Relaxed structures from a DFT study of interstitial Si at the C core of the Lomer edge dislocation in SiC (F-43m)

They can include metastable forms and reference structures, such as a clean host or a free molecule. Learned potentials proposed many of the starting structures, and made any amorphous part.

The defect in the dipole's cell (C280Si281, charge +2), relaxed in r2SCAN:
561
Lattice="15.3561 -15.482 -1.5404 15.3562 15.482 1.5401 0 0 12.3218" pbc="T T T"
Si 15.378 -13.799 0.002
C 17.005 -12.713 -0.001
C 13.975 -12.626 0
Si 15.757 -9.392 -0.001
Si 18.83 -9.44 -0.003
Si 12.744 -9.319 0.002
Si 9.728 -9.214 0.006
C 20.425 -8.35 -0.006
C 14.276 -8.27 -0.001
C 17.312 -8.304 -0.003
C 8.185 -8.214 0.004
C 11.268 -8.222 0.003
Si 6.648 -5.171 0.003
Si 9.718 -5.17 0.003
Si 12.719 -5.08 0.001
Si 15.703 -4.998 -0.001
Si 18.773 -4.965 -0.006
Si 21.9 -4.913 -0.024
Si 25.097 -4.863 0.001
C 8.183 -4.186 0.003
C 5.182 -4.068 0.002
C 11.185 -4.068 0.002
C 14.141 -3.913 0
C 17.175 -3.867 -0.001
C 20.272 -3.806 -0.004
C 26.761 -3.769 -0.005
C 23.449 -3.727 -0.026
Si 7.042 -1.046 0.001
Si 9.331 -1.046 0.001
Si 4.21 -0.677 0
Si 12.167 -0.678 0
Si 1.2 -0.577 -0.002
Si 15.185 -0.583 -0.001
Si 18.216 -0.522 0
Si 28.905 -0.495 -0.013
Si 21.232 -0.403 0
Si 23.959 0.355 0.402
C 24.292 -1.206 1.233
C 15.116 -14.888 1.538
Si 17.147 -11.622 1.541
Si 14.111 -11.546 1.547
C 18.77 -10.555 1.539
C 15.684 -10.481 1.541
C 12.694 -10.375 1.543
Si 8.183 -7.195 1.545
Si 11.266 -7.195 1.543
Si 14.278 -7.201 1.541
Si 17.311 -7.197 1.539
Si 20.414 -7.208 1.536
Si 23.528 -7.199 1.533
C 6.639 -6.191 1.544
C 9.727 -6.19 1.543
C 12.766 -6.129 1.542
C 15.771 -6.089 1.54
C 18.842 -6.081 1.539
C 21.958 -6.038 1.533
Si 8.184 -3.182 1.543
Si 5.26 -3.025 1.543
Si 11.109 -3.024 1.543
Si 14.002 -2.828 1.542
Si 17.015 -2.77 1.543
Si 20.08 -2.693 1.545
Si 23.146 -2.597 1.495
Si 26.967 -2.649 1.533
C 6.774 -2.054 1.542
C 9.595 -2.054 1.542
C 3.95 -1.759 1.54
C 12.419 -1.76 1.54
C 15.411 -1.67 1.54
C 18.446 -1.615 1.54
C 28.628 -1.579 1.533
C 21.504 -1.502 1.537
C 25.74 -1.206 1.478
Si 6.255 1.439 1.54
Si 10.124 1.438 1.54
Si 3.085 1.606 1.54
Si 13.298 1.602 1.54
Si 16.372 1.667 1.542
Si 19.376 1.759 1.548
C 8.186 2.414 1.538
C 4.799 2.661 1.538
C 11.577 2.661 1.539
C 14.735 2.762 1.54
C 17.779 2.831 1.544
C 26.425 3.04 1.547
C 23.544 3.271 1.537
Si 6.62 5.953 1.536
Si 9.746 5.955 1.536
Si 12.894 6.046 1.538
Si 15.974 6.084 1.54
Si 18.986 6.153 1.544
Si 21.999 6.259 1.545
C 8.181 7.124 1.534
C 11.291 7.142 1.536
C 14.412 7.18 1.538
C 17.451 7.21 1.541
C 20.46 7.256 1.543
Si 19.003 10.4 1.542
Si 12.923 10.533 1.537
Si 16.013 10.487 1.539
C 14.536 11.626 1.539
C 17.579 11.571 1.54
Si 27.753 1.805 1.55
Si 22.204 2.077 1.579
C 20.668 3.037 1.559
Si 24.888 2.122 1.728
Si 25.099 -4.851 3.05
Si 15.352 -13.806 3.083
C 16.991 -12.717 3.08
C 13.953 -12.632 3.087
Si 15.756 -9.391 3.082
Si 18.83 -9.439 3.08
Si 12.744 -9.316 3.086
Si 9.726 -9.217 3.088
C 14.277 -8.268 3.082
C 17.312 -8.303 3.081
C 20.426 -8.349 3.078
C 8.183 -8.215 3.085
C 11.265 -8.222 3.083
Si 6.648 -5.173 3.085
Si 9.718 -5.172 3.084
Si 12.719 -5.081 3.083
Si 15.705 -4.997 3.082
Si 18.778 -4.963 3.084
Si 21.913 -4.893 3.079
C 8.183 -4.187 3.084
C 5.181 -4.069 3.083
C 11.185 -4.069 3.083
C 14.142 -3.913 3.082
C 17.178 -3.868 3.082
C 20.278 -3.804 3.082
C 26.758 -3.767 3.062
C 23.47 -3.68 3.055
Si 7.041 -1.044 3.082
Si 9.333 -1.044 3.082
Si 4.199 -0.677 3.08
Si 12.178 -0.678 3.081
Si 1.169 -0.577 3.08
Si 15.216 -0.583 3.081
Si 18.303 -0.517 3.081
Si 28.814 -0.495 3.086
Si 21.477 -0.381 3.084
C 5.911 0.38 3.08
C 10.465 0.378 3.08
C 2.826 0.522 3.079
C 13.554 0.517 3.08
C 16.633 0.578 3.08
C 19.726 0.671 3.081
C 27.43 0.734 3.102
C 22.748 1.024 3.099
Si 8.187 3.585 3.079
Si 4.92 3.767 3.079
Si 11.455 3.767 3.079
Si 14.589 3.854 3.081
Si 17.634 3.917 3.085
Si 20.586 4.091 3.094
Si 26.503 4.112 3.103
Si 23.541 4.275 3.099
C 6.599 4.793 3.077
C 9.772 4.794 3.077
C 12.958 4.929 3.079
C 16.052 4.993 3.082
C 19.041 5.1 3.087
C 22.009 5.243 3.082
C 25.074 5.247 3.082
Si 11.29 8.29 3.074
Si 14.406 8.289 3.078
Si 17.444 8.278 3.082
Si 20.458 8.282 3.084
C 12.865 9.414 3.076
C 15.947 9.396 3.08
C 18.956 9.352 3.082
C 9.729 9.465 3.07
Si 14.701 12.727 3.079
Si 17.721 12.655 3.081
C 16.314 13.82 3.078
Si 25.727 -0.258 3.152
C 24.392 1.055 3.186
C 15.088 -14.899 4.617
Si 17.141 -11.624 4.62
Si 14.101 -11.548 4.622
C 18.768 -10.556 4.619
C 15.679 -10.482 4.621
C 12.689 -10.373 4.626
Si 8.183 -7.197 4.627
Si 11.265 -7.196 4.625
Si 14.281 -7.198 4.622
Si 17.316 -7.194 4.621
Si 20.422 -7.204 4.619
Si 23.536 -7.193 4.611
C 6.639 -6.191 4.626
C 9.727 -6.191 4.625
C 12.767 -6.129 4.623
C 15.776 -6.087 4.622
C 18.85 -6.079 4.623
C 21.969 -6.031 4.617
Si 8.185 -3.181 4.623
Si 5.255 -3.023 4.623
Si 11.116 -3.023 4.622
Si 14.023 -2.826 4.621
Si 17.068 -2.763 4.62
Si 20.217 -2.675 4.618
Si 26.861 -2.661 4.61
Si 23.513 -2.522 4.588
C 6.772 -2.054 4.622
C 9.599 -2.054 4.622
C 3.939 -1.76 4.62
C 12.433 -1.761 4.621
C 15.444 -1.672 4.62
C 18.532 -1.613 4.619
C 28.558 -1.599 4.612
C 21.74 -1.482 4.616
C 25.363 -1.46 4.59
Si 6.248 1.438 4.62
Si 10.13 1.437 4.62
Si 3.072 1.603 4.62
Si 13.309 1.6 4.621
Si 16.395 1.662 4.622
Si 19.416 1.753 4.625
Si 27.709 1.794 4.642
Si 22.254 2.071 4.636
C 8.186 2.414 4.619
C 4.793 2.66 4.619
C 11.583 2.66 4.619
C 14.747 2.759 4.62
C 17.801 2.825 4.622
C 20.699 3.029 4.627
C 26.408 3.052 4.637
C 23.541 3.315 4.642
Si 6.62 5.954 4.617
Si 9.747 5.956 4.616
Si 12.894 6.046 4.618
Si 15.974 6.084 4.621
Si 18.985 6.155 4.627
Si 21.998 6.259 4.629
C 8.181 7.125 4.615
C 11.292 7.143 4.615
C 14.412 7.18 4.618
C 17.451 7.211 4.623
C 20.46 7.257 4.624
Si 19.003 10.399 4.623
Si 12.921 10.537 4.613
Si 16.011 10.488 4.62
C 14.532 11.627 4.616
C 17.578 11.57 4.621
Si 24.85 2.112 4.695
Si 25.121 -4.863 6.147
C 26.761 -3.782 6.147
C 23.541 -3.67 6.142
C 9.733 9.477 6.142
Si 15.343 -13.811 6.155
C 16.986 -12.72 6.158
C 13.939 -12.642 6.155
Si 15.76 -9.388 6.157
Si 18.833 -9.438 6.158
Si 12.746 -9.312 6.16
Si 9.725 -9.213 6.17
C 14.279 -8.266 6.162
C 17.316 -8.302 6.159
C 20.431 -8.347 6.158
C 8.183 -8.213 6.172
C 11.266 -8.22 6.169
Si 6.648 -5.171 6.165
Si 9.72 -5.17 6.165
Si 12.726 -5.078 6.163
Si 15.719 -4.992 6.161
Si 18.803 -4.951 6.159
Si 21.953 -4.871 6.151
C 8.184 -4.186 6.164
C 5.181 -4.067 6.163
C 11.189 -4.067 6.163
C 14.152 -3.912 6.161
C 17.2 -3.862 6.16
C 20.322 -3.79 6.158
Si 7.039 -1.044 6.162
Si 9.335 -1.043 6.162
Si 4.19 -0.678 6.16
Si 12.186 -0.679 6.161
Si 1.147 -0.58 6.159
Si 15.231 -0.585 6.161
Si 18.332 -0.52 6.161
Si 28.762 -0.51 6.156
Si 21.526 -0.375 6.162
Si 25.566 -0.37 6.152
C 5.905 0.378 6.16
C 10.469 0.377 6.16
C 2.813 0.518 6.159
C 13.563 0.515 6.16
C 16.649 0.574 6.161
C 19.748 0.665 6.162
C 27.352 0.684 6.156
C 22.731 1.048 6.174
C 24.357 1.046 6.193
Si 8.187 3.584 6.158
Si 4.918 3.766 6.159
Si 11.458 3.766 6.158
Si 14.594 3.852 6.16
Si 17.643 3.913 6.162
Si 20.6 4.086 6.168
Si 26.495 4.113 6.169
Si 23.538 4.287 6.179
C 6.599 4.793 6.158
C 9.774 4.794 6.157
C 12.961 4.928 6.158
C 16.058 4.99 6.16
C 19.049 5.095 6.165
C 22.008 5.253 6.174
C 25.073 5.257 6.172
Si 11.29 8.294 6.15
Si 14.406 8.291 6.157
Si 17.443 8.279 6.163
Si 20.46 8.281 6.167
C 12.866 9.416 6.153
C 15.947 9.397 6.16
C 18.957 9.351 6.164
Si 14.66 12.725 6.158
Si 17.705 12.657 6.161
C 16.286 13.816 6.158
C 15.098 -14.895 7.698
Si 17.148 -11.623 7.694
Si 14.115 -11.542 7.684
C 18.771 -10.556 7.696
C 15.686 -10.478 7.693
C 12.696 -10.372 7.7
Si 8.184 -7.192 7.709
Si 11.268 -7.192 7.706
Si 14.284 -7.197 7.702
Si 17.321 -7.192 7.698
Si 20.429 -7.199 7.695
Si 23.542 -7.194 7.693
C 6.639 -6.189 7.706
C 9.729 -6.189 7.706
C 12.771 -6.127 7.703
C 15.78 -6.086 7.7
C 18.858 -6.075 7.697
C 21.983 -6.022 7.692
Si 8.186 -3.18 7.703
Si 5.254 -3.023 7.702
Si 11.118 -3.022 7.702
Si 14.027 -2.825 7.701
Si 17.075 -2.763 7.7
Si 20.23 -2.672 7.698
Si 26.857 -2.671 7.689
Si 23.533 -2.531 7.691
C 6.772 -2.053 7.702
C 9.6 -2.054 7.702
C 3.938 -1.76 7.701
C 12.435 -1.761 7.701
C 15.449 -1.672 7.701
C 18.54 -1.614 7.701
C 28.549 -1.605 7.696
C 21.752 -1.483 7.701
C 25.34 -1.481 7.684
Si 6.247 1.437 7.699
Si 10.131 1.437 7.7
Si 3.068 1.601 7.698
Si 13.312 1.599 7.7
Si 16.398 1.661 7.701
Si 19.419 1.75 7.702
Si 27.687 1.77 7.686
Si 22.249 2.071 7.708
Si 24.846 2.09 7.69
C 8.187 2.414 7.698
C 4.791 2.659 7.699
C 11.585 2.66 7.699
C 14.749 2.759 7.7
C 17.804 2.824 7.702
C 20.698 3.03 7.71
C 26.399 3.043 7.704
C 23.545 3.303 7.721
Si 6.624 5.955 7.696
Si 9.749 5.957 7.695
Si 12.895 6.047 7.696
Si 15.976 6.083 7.699
Si 18.987 6.152 7.705
Si 21.999 6.258 7.715
C 8.185 7.128 7.694
C 11.293 7.145 7.693
C 14.414 7.18 7.696
C 17.453 7.21 7.702
C 20.461 7.256 7.712
Si 19.001 10.401 7.703
Si 12.922 10.536 7.694
Si 16.008 10.49 7.7
C 14.528 11.625 7.697
C 17.575 11.571 7.701
Si 15.378 -13.799 9.229
C 17.005 -12.714 9.236
C 13.984 -12.616 9.22
Si 15.759 -9.391 9.236
Si 18.832 -9.44 9.235
Si 12.745 -9.317 9.244
C 20.428 -8.351 9.232
C 14.278 -8.27 9.241
C 17.315 -8.304 9.236
C 8.185 -8.213 9.249
C 11.268 -8.221 9.246
Si 6.649 -5.17 9.245
Si 9.72 -5.169 9.245
Si 12.725 -5.078 9.243
Si 15.715 -4.995 9.24
Si 18.797 -4.957 9.236
Si 21.945 -4.879 9.235
Si 25.124 -4.869 9.237
C 8.185 -4.185 9.244
C 5.181 -4.067 9.243
C 11.189 -4.067 9.243
C 14.15 -3.912 9.241
C 17.194 -3.866 9.239
C 20.313 -3.797 9.235
C 26.772 -3.796 9.226
C 23.537 -3.671 9.238
Si 7.04 -1.044 9.242
Si 9.334 -1.044 9.242
Si 4.194 -0.678 9.24
Si 12.183 -0.679 9.241
Si 1.156 -0.58 9.238
Si 15.226 -0.585 9.241
Si 18.321 -0.521 9.241
Si 28.78 -0.508 9.229
Si 21.506 -0.381 9.241
Si 25.612 -0.377 9.203
C 5.908 0.379 9.241
C 10.467 0.378 9.241
C 2.819 0.519 9.24
C 13.559 0.516 9.241
C 16.642 0.576 9.242
C 19.739 0.666 9.245
C 27.372 0.695 9.224
C 24.345 1.009 9.249
Si 8.188 3.585 9.237
Si 4.921 3.767 9.237
Si 11.457 3.767 9.238
Si 14.59 3.854 9.238
Si 17.636 3.916 9.239
Si 20.589 4.083 9.249
Si 26.506 4.122 9.219
C 6.601 4.793 9.236
C 9.774 4.795 9.236
C 12.959 4.93 9.237
C 16.054 4.992 9.239
C 19.045 5.096 9.244
Si 11.295 8.289 9.234
Si 14.409 8.288 9.236
Si 17.445 8.279 9.242
Si 20.458 8.284 9.248
C 12.871 9.41 9.232
C 15.948 9.396 9.239
C 18.956 9.353 9.244
C 9.741 9.467 9.232
Si 14.656 12.723 9.237
Si 17.703 12.657 9.24
C 16.282 13.814 9.239
Si 9.729 -9.212 9.251
C 22.732 1.033 9.253
Si 23.543 4.27 9.254
C 22.013 5.236 9.265
C 25.073 5.246 9.258
Si 24.909 2.156 10.581
C 25.483 -1.448 10.739
Si 27.773 1.812 10.724
C 15.162 -14.881 10.777
Si 17.15 -11.621 10.778
Si 14.113 -11.544 10.776
C 18.772 -10.555 10.777
C 15.686 -10.481 10.778
C 12.689 -10.383 10.782
Si 8.184 -7.192 10.787
Si 11.267 -7.193 10.785
Si 14.281 -7.2 10.781
Si 17.313 -7.197 10.777
Si 20.416 -7.211 10.77
Si 23.533 -7.199 10.774
C 6.639 -6.189 10.785
C 9.729 -6.189 10.785
C 12.769 -6.128 10.783
C 15.774 -6.089 10.779
C 18.846 -6.082 10.774
C 21.96 -6.045 10.764
Si 8.185 -3.181 10.784
Si 5.258 -3.024 10.783
Si 11.114 -3.023 10.783
Si 14.016 -2.827 10.781
Si 17.053 -2.769 10.779
Si 20.188 -2.691 10.776
Si 26.913 -2.686 10.757
Si 23.478 -2.544 10.795
C 6.773 -2.054 10.783
C 9.598 -2.054 10.783
C 3.945 -1.759 10.782
C 12.428 -1.761 10.782
C 15.433 -1.672 10.782
C 18.506 -1.616 10.782
C 28.593 -1.594 10.78
C 21.684 -1.478 10.79
Si 6.254 1.438 10.779
Si 10.126 1.438 10.78
Si 3.084 1.605 10.777
Si 13.3 1.602 10.779
Si 16.376 1.666 10.779
Si 19.38 1.758 10.779
Si 22.214 2.048 10.781
C 8.187 2.414 10.778
C 4.799 2.661 10.778
C 11.579 2.661 10.779
C 14.737 2.762 10.779
C 17.783 2.831 10.78
C 20.683 3.027 10.784
C 26.44 3.045 10.779
C 23.555 3.246 10.836
Si 6.623 5.953 10.776
Si 9.748 5.956 10.776
Si 12.894 6.047 10.778
Si 15.975 6.084 10.78
Si 18.986 6.153 10.785
Si 22 6.26 10.796
C 8.185 7.125 10.774
C 11.293 7.144 10.777
C 14.413 7.18 10.779
C 17.452 7.209 10.782
C 20.461 7.256 10.788
Si 19.002 10.401 10.783
Si 12.929 10.526 10.772
Si 16.012 10.488 10.779
C 14.533 11.622 10.777
C 17.577 11.571 10.781
Si 26.101 -0.335 12.184
C 5.917 0.38 12.321
C 10.458 0.379 12.321
C 2.842 0.523 12.32
C 13.537 0.519 12.321
C 16.586 0.581 12.321
C 19.593 0.669 12.322
C 27.574 0.785 12.266
C 22.362 1.032 12.332
Si 8.187 3.585 12.319
Si 4.922 3.767 12.319
Si 11.454 3.767 12.319
Si 14.587 3.855 12.32
Si 17.634 3.917 12.323
Si 20.593 4.085 12.329
Si 26.494 4.107 12.33
Si 23.553 4.272 12.343
C 6.6 4.793 12.317
C 9.772 4.795 12.318
C 12.958 4.929 12.319
C 16.052 4.993 12.321
C 19.045 5.094 12.325
C 22.018 5.236 12.33
C 25.077 5.248 12.328
Si 11.292 8.29 12.318
Si 14.408 8.289 12.32
Si 17.445 8.278 12.322
Si 20.458 8.284 12.326
C 12.868 9.413 12.318
C 15.948 9.396 12.32
C 18.956 9.353 12.323
C 9.734 9.468 12.319
Si 14.682 12.719 12.317
Si 17.714 12.655 12.32
C 16.3 13.817 12.321
